Simulation summary

Formula	Space group	Case	measured	Method	Remark	Valence band maximum below the vacuum level [eV]
BiInSe3	P321	(0001) surface	-	r2SCAN+rVV10	-	6.24
CsYO2	R-3m	(0001)-oriented surface	-	r2SCAN+rVV10	-	2.18
Cd3(CO3)2	R-3c	(10-14)-oriented surface	-	r2SCAN	-	5.81
Cs2Cd3S4	Ccce	(010)-oriented surface	-	r2SCAN+rVV10	-	3.10
orthorhombic cadmium titanate	Pnma	(100)-oriented surface	-	r2SCAN	-	6.68
KMo2O5	Pnma	(001) surface	-	r2SCAN	-	3.23
PtSiS	Pbca	(001)-oriented surface	-	r2SCAN+rVV10	-	5.76
LiBC (lithium borocarbide)	Cmce	(100)-oriented surface	-	r2SCAN	-	2.12
HfRu(CN)6	Fm-3m	(100) surface	-	r2SCAN	-	8.63
Be2TeO5	C2/c	(100)-oriented surface	-	r2SCAN	-	8.49
SnGe4	I41/a	(112)-oriented surface	-	r2SCAN+rVV10	-	4.77
Cs3GdSc2O6	C2/m	(001)-oriented surface	-	r2SCAN	-	1.68
Ba3NiTa2O9 (barium nickel tantalate)	P-3m1	(01-12)-oriented surface	-	r2SCAN+U	-	5.70
pyrochlore neodymium dititanate	-	(110)-oriented surface	-	r2SCAN	4f levels left out	5.72
InSbO4 (indium antimonate)	P21/c	(11-1)-oriented surface	-	r2SCAN	-	7.71
Sc3RuBr4	P21/m	(100)-oriented surface	-	r2SCAN+rVV10	-	4.86
layered LiCrO2	R-3m	(0001) surface	-	r2SCAN	-	2.34
Al3VO6	P21/m	(001)-oriented surface	-	r2SCAN+U	-	5.04
galena (PbS)	Fm-3m	(100) surface	PbS (Fm-3m): ionisation energy 5 eV (photoemission threshold)	r2SCAN+rVV10	-	4.40
KSr2NF2	P-3m1	(01-12) surface	-	r2SCAN	-	2.10
Sr2GeVO6	I4/mmm	(101)-oriented surface	-	r2SCAN	-	3.91
KTh2ONF4	I-4m2	(001)-oriented surface	-	r2SCAN+rVV10	-	2.04
wolframite-type indium vanadate	P2/c	(010)-oriented surface	-	r2SCAN+rVV10	-	7.34
Tl3NbS4	I-43m	(110)-oriented surface	-	r2SCAN+rVV10	-	5.57